{"compound": "MgZr₃O", "space_group": "Pm-3m", "system": "neutral missing magnesium atom (VMg), 35-atom cell, from the pure elements", "method": "DFT-HSE06", "remark": "doubtful: it includes the strain energy of another functional's geometry", "formation energy [eV]": 2.66}
{"compound": "La₂SeF₂Cl₂", "space_group": "R-3m", "method": "MS-PBEl", "hole mass (harmonic mean over directions) [m_e]": 0.996}
{"compound": "Mg₂GaGe", "space_group": "P2₁/m", "system": "(010) facet, 4.0 Å film", "method": "AM05", "work function [eV]": 3.68}
{"compound": "YPd₂Sn", "space_group": "P6₃/mmc", "system": "(10-10) facet, 3.9 Å film", "method": "PET-MAD-S 1.6 (machine-learned potential)", "surface energy [J/m2]": 1.67}
{"compound": "BaMgAg", "space_group": "P4/nmm", "system": "neutral missing silver atom (VAg), 24-atom cell, from the pure elements", "method": "DFT (LDA)", "remark": "doubtful: it includes the strain energy of another functional's geometry", "formation energy [eV]": 1.07}
{"compound": "Mo₄AgCuAl₁₀", "space_group": "Pmmm", "system": "neutral copper antisite on the molybdenum site (CuMo) (site 2 of 3), 32-atom cell, from the pure elements", "method": "DFT-r2SCAN", "formation energy [eV]": 0.95}
{"compound": "Sc₃As₂S", "system": "(10-10)-oriented film, about 10 Å thick ({211} on the underlying cubic axes)", "method": "DFT-PBEsol", "density of states within about 0.2 eV of the Fermi level [states/eV per atom]": 0.789}
{"compound": "V₇Ge", "space_group": "I4/mmm", "system": "(100) facet, 6.3 Å film", "method": "PET-MAD-S 1.6 (machine-learned potential)", "surface energy [J/m2]": 2.57}
{"compound": "Ti2Ta2C3", "space_group": "C2/m", "system": "(001) surface, 10.4 Å film", "method": "DFT-PBEsol", "density of states within about 0.2 eV of the Fermi level [states/eV per atom]": 0.544}
{"compound": "Co₂Ag₃Cu", "space_group": "P3m1", "system": "(11-20) facet, 4.0 Å film", "method": "DFT-PBEsol", "mean distance to the nearest neighbour [Å]": 2.471, "distance between the film's outermost nuclei [Å]": 2.901, "shortest distance between two atoms [Å]": 2.076}
{"compound": "SrYPb₆", "space_group": "Fm-3m", "system": "gallium-on-lead substitution (GaPb), 1 in 24", "method": "DFT-r2SCAN", "density of states within about 0.4 eV of the Fermi level [states/eV per atom]": 0.413}
{"compound": "V₇Rh", "space_group": "Im-3m", "system": "ruthenium-on-rhodium substitution (Ru_Rh), 1 in 4", "method": "DFT-HSE06", "density of states within about 0.4 eV of the Fermi level [states/eV per atom]": 0.943}